crystal; space group; case; functional; remark; result
SnZrS₂Se₂; -; two-dimensional structure; PBEsol; -; work function 6.2 eV
trigonal Ni₅Te₈; P3̄m1, No. 164; point defect Zn_Ni (site 3 of 3), 1 in 10; PBE; doubtful; substitution energy 0.7 eV
rhombohedral Al₅InN₆; R3, No. 146; -; PBEsol; -; "density 4.125 g/cm³; mean distance to the nearest neighbour 1.912 Å; lattice constant a 5.510 Å; lattice constant c 15.33 Å; mean distance from Al to its 4 nearest neighbours 1.907 Å"
monoclinic VW₂TiO₈; Cm, No. 8; -; PBEsol; -; formation energy -2.3 eV per atom
rhombohedral bismuth oxide; R3̄c, No. 167; (0001)-oriented surface, 6.9 Å film; r2SCAN; doubtful: it includes the strain energy of another functional's geometry; surface energy 0.4 J/m²
monoclinic In₂Mg₃SiO₈; Cm, No. 8; -; PBE; doubtful; hole mass (harmonic mean over directions) 6.644 m_e
trigonal ordered Cd₀.₅Hg₀.₅S₀.₅Se₀.₅; P3m1, No. 156; (112̄0)-oriented surface, 8.6 Å film; HSEsol; -; ionization potential 6.4 eV
hexagonal EuCa; P6̄m2, No. 187; (112̄0)-oriented surface, 7.8 Å film; PBE; -; work function 2.6 eV